{"formula": "Ru6 cluster on Cu(100)", "case": "energetically preferred flat adsorption geometry", "xc": "r2SCAN+rVV10", "shortest Ru-Ru distance in the cluster [Å]": 2.35, "closest contact with a surface Cu atom [Å]": 2.52, "Bader net charge on the supported cluster (positive = electron-deficient) [e]": -0.33, "Hirshfeld net spin population N↑ − N↓ of the cluster [μ_B]": 1.1, "adhesion energy relative to the free cluster frozen in its supported geometry (positive = bound) [eV]": 14.62}
{"formula": "cluster of 5 Ru atoms on the bare (010) surface of α-MoO3", "case": "energetically preferred flat adsorption geometry", "xc": "r2SCAN+rVV10", "remark": "may include a change of the surface itself", "shortest Ru-Ru distance in the cluster [Å]": 2.46, "closest contact with a surface O atom [Å]": 1.93, "Bader net charge on the supported cluster (positive = electron-deficient) [e]": 3.30, "Hirshfeld net spin population N↑ − N↓ of the cluster [μ_B]": 4.5, "adhesion energy relative to the free cluster frozen in its supported geometry (positive = bound) [eV]": 10.61}
{"formula": "supported Ru_3 cluster on bare IrO2(110)", "case": "energetically preferred flat adsorption geometry", "xc": "r2SCAN+rVV10", "remark": "the thin slab distorts", "shortest Ru-Ru distance in the cluster [Å]": 2.29, "closest contact with a surface O atom [Å]": 1.98, "Bader net charge on the supported cluster (positive = electron-deficient) [e]": 1.67, "Hirshfeld net spin population N↑ − N↓ of the cluster [μ_B]": 4.1, "adhesion energy relative to the free cluster frozen in its supported geometry (positive = bound) [eV]": 9.35}
{"formula": "Ru3 cluster adsorbed on the clean (-111) surface of monoclinic HfO2", "case": "energetically preferred flat adsorption geometry", "xc": "r2SCAN+rVV10", "remark": "the flat form isn't level", "shortest Ru-Ru distance in the cluster [Å]": 2.25, "closest contact with a surface O atom [Å]": 2.04, "Bader net charge on the supported cluster (positive = electron-deficient) [e]": 0.18, "Hirshfeld net spin population N↑ − N↓ of the cluster [μ_B]": 2.0, "adhesion energy relative to the free cluster frozen in its supported geometry (positive = bound) [eV]": 4.92}